Within MACE-MPA-0 (machine-learned potential), ScAuO2 in P6_3/mmc is found to have an energy of formation of -2.32 eV per atom.
TaV5Rh2 in P-4m2 was studied in r2SCAN+SOC (remark: doubtful: it includes the strain energy of another functional's geometry), where its energy of formation equals -0.34 eV per atom.
MgPt2Al in P4/mmm was studied in BEEF-vdW, where its energy of formation equals -0.91 eV per atom.
ScMnRhPt in F-43m was studied in LDA, where its energy of formation equals -0.55 eV per atom.
BeZn4SeTe4 in Imm2 was studied in r2SCAN, where its energy of formation equals -0.58 eV per atom.
Mg4SSeTe2 in P3m1 was studied in HSE06, where its energy of formation equals -1.23 eV per atom.
Within r2SCAN, In2GaAlAs4 in P3m1 is found to have an energy of formation of -0.43 eV per atom.
AuCu3Zn4 in P4/mmm was studied in TM (remark: doubtful: it includes the strain energy of another functional's geometry), where its energy of formation equals -0.13 eV per atom.
stannite Cu2CdGeTe4 was studied in r2SCAN-L, where its energy of formation equals -0.21 eV per atom.
Within vdW-DF-C09, SrAg2Se2 in P-3m1 is found to have an energy of formation of -0.91 eV per atom.
Within r2SCAN+SOC, Na2PbSnCl6 in R3 is found to have an energy of formation of -1.55 eV per atom.
Within SG4, Ba2Al4Si3Ge in P-4m2 is found to have an energy of formation of -0.32 eV per atom.